Formula; Symmetry; Case; Theory; Remark; Result; experiment
orthorhombic W3GeSi5(010) surface; Fmm2, No. 42; film thickness 13.7 Å; DFT-PBEsol; -; "mean nearest-neighbour distance 2.544 angstrom; slab thickness between the outermost nuclei 11.58 angstrom; shortest interatomic distance d_min 2.501 angstrom"; -
TaN; P-62m; (10-10) surface, 6.0 Å film; DFT-PBE; -; surface energy γ 3.26 J m⁻²; -
rhombohedral ZnSiN2; R3m, No. 160; -; DFT-PBE; -; cell volume per atom 10.8 A^3/atom; -
orthorhombic Ta2O5(010) surface; Pmmn, No. 59; film thickness 13.1 Å; PET-MAD-S 1.6 (machine-learned potential); -; surface energy γ 0.78 J m⁻²; -
orthorhombic TaNbW2O8; Cmm2, No. 35; -; DFT-r2SCAN; -; formation enthalpy -2.44 eV/atom; -
corundum-type In2O3; -; gallium at the indium position (Ga_{In}), 1 out of 12; PET-OMat-S (machine-learned potential); -; energy of substitution -0.29 eV; -
trigonal MnCl3; P3212, No. 153; sheet, 2 layers thick; DFT-HSE06; not the ground state; IP 8.04 eV; -
ZrGeO4; F222; N substituting for O (3-fold site), under +1.5% of biaxial strain in the (110) plane (on the ordered crystal's own axes), 1 in 20; DFT-r2SCAN; -; "cell spin magnetic moment 1 Bohr magnetons; largest local spin magnetic moment μ_spin 0.523 Bohr magnetons"; -
rhombohedral CdHgSTe(11-20) surface; R3m, No. 160; film thickness 8.7 Å; DFT-PBE; -; IP 5.34 eV; -
trigonal Ga2NAs; P3m1, No. 156; oxygen at the nitrogen position (O_{N}) (site 2 of 3), 11.1% O doping; DFT-PBEsol; -; "lattice parameter a 3.599 angstrom; unit-cell parameter c 17.93 angstrom; average distance from the impurity site to the 4 nearest atoms 2.250 angstrom; relative change in volume per atom 1.128 %"; -
trigonal K2PtSi2(11-20) surface; P-3m1, No. 164; film thickness 8.6 Å; DFT-HSE06; -; IP 3.70 eV; -
monoclinic In6Se5S; Cm, No. 8; sheet, 2 layers thick; vdW-DF-cx; -; effective mass of electrons 0.16 m_e; -
MgSn2ZnO4; Cmmm; -; DFT-PBEsol; doubtful: the cell and its end members may not have kept one structure; energy relative to the composition-weighted average of Mg3ZnO4 and Sn3ZnO4 in their Cmmm forms 178.4 meV/atom; -
trigonal TaGeSi(0001) surface; P3212, No. 153; film thickness 11.2 Å; DFT-r2SCAN; doubtful; average DOS within approximately ±0.2 eV of the Fermi level 0.614 states/eV per atom; -
tetragonal Na2Mn2AsSb; P4mm, No. 99; neutral vacancy on the manganese sublattice (V_{Mn}), supercell of 24 atoms; DFT-PBEsol; doubtful: the moment doesn't fit the electron count, so bands are partly filled on this k-mesh; "cell spin magnetic moment 3.172 Bohr magnetons; largest local spin magnetic moment μ_spin 3.379 Bohr magnetons"; -
pyrite IrO2(110) surface; -; film thickness 3.4 Å; DFT-r2SCAN; doubtful: it includes the strain energy of another functional's geometry; surface energy γ 2.03 J m⁻²; -
LaCeO2Te; I4mm; -; MACE-MPA-0 (machine-learned potential); -; formation enthalpy -3.03 eV/atom; -
MgCuCr4Se8; F-43m; -; DFT-PBE; doubtful; "average DOS within approximately ±0.4 eV of the Fermi level 0.285 states/eV per atom; DOS spin polarization near EF 75.21 %"; -
trigonal Hf3S4Se2; P-3m1, No. 164; neutral hydrogen in an interstitial position (H_{i}), 36-atom cell, μi = μi(pure element); MACE-MPA-0+D3(BJ) (machine-learned potential); -; defect formation enthalpy ΔHf 0.35 eV; -
orthorhombic Ag2AuIn; F222, No. 22; -; DFT-PBE; -; average DOS within approximately ±0.4 eV of the Fermi level 0.284 states/eV per atom; -
trigonal NaCuCl2; P3m1, No. 156; -; PET-OMat-S+D3(BJ) (machine-learned potential); -; B0 34 GPa; -
WMo3Se2Te6; Pm; -; r²SCAN+rVV10; -; "lattice parameter a 6.033 angstrom; unit cell dimension b 3.483 angstrom; unit-cell parameter c 14.03 angstrom; conventional unit-cell parameter β 90.03 deg"; -
rhombohedral GaAl3Sb4(11-20) surface; R3m, No. 160; film thickness 4.4 Å; r²SCAN+D3(BJ); -; conduction band minimum below the vacuum level 3.71 eV; -
orthorhombic PbFe2S3; Cmcm, No. 63; -; DFT-PBEsol; -; cell volume per atom 17.5 A^3/atom; -
boron subarsenide (B6As); -; selenium at the arsenic position (Se_{As}), 1 out of 4; MACE-MPA-0 (machine-learned potential); -; energy of substitution -0.15 eV; -
rutile HfO2; -; neutral hydrogen in an interstitial position (H_{i}), O-rich limit, 24-atom supercell; DFT-PBEsol; -; defect formation enthalpy ΔHf 2.25 eV; -
rhombohedral BiSbSTe2; R3m, No. 160; sheet, layer count 1; LDA+SOC; -; orientationally averaged effective hole mass (harmonic average) 0.238 m_e; -
Fe9In2GeC3; P-3m1; -; LAK; doubtful: it includes the strain energy of another functional's geometry; energy relative to the composition-weighted average of Fe3InC and Fe3GeC in their Pm-3m forms -81.47 meV/atom; -
PbSnSSe; R3m; (11-20) surface, 4.2 Å film; DFT-PBEsol; -; theoretical Eg^dir 1.461 eV; -
tetragonal Ba5SrPbSnO2; P4/mmm, No. 123; -; PBE+D3; -; cell volume per atom 32.2 A^3/atom; -
Ni2GeSi; Pmm2; -; DFT-PBEsol; -; "average DOS within approximately ±0.2 eV of the Fermi level 0.323 states/eV per atom; average electron speed at the Fermi level 5.717 10⁵ m/s"; -
baddeleyite-type TiO2; P21/c; -; DFT-PBE; -; formation enthalpy -3.00 eV/atom; TiO2 (rutile, P42/mnm): formation enthalpy -225.7 kcal/mol